DFT results

TiCoCuSn (F-43m) by MN15 => volume 14 Å3/atom
Mo3Ir (Pm-3n), at 2.5 GPa by HSE06 (remark: without LO-TO splitting) => highest-frequency Γ mode without LO–TO splitting 219 1/cm